With HSE06 at r²SCAN's lattice, we obtain for C on Si's site next to C on Si's site in β-Si3N4 (P63/m) (charge -4, C1 but nearly Cs symmetry) (remark: the structure may be metastable in r2SCAN; further local modes may be missing) a defect bond length d_C-N (shortest) of 1.185 Å and a C–C bond length at the defect of 1.307 Å.
Calculations on the carbon–nitrogen complex (C_O–N_O) in baddeleyite-type hafnium oxide (net charge +1, oxygen site of coordination number 3, defect symmetry C1) with HSE06 at r²SCAN's lattice yield a d(C–N) at the defect of 1.285 Å.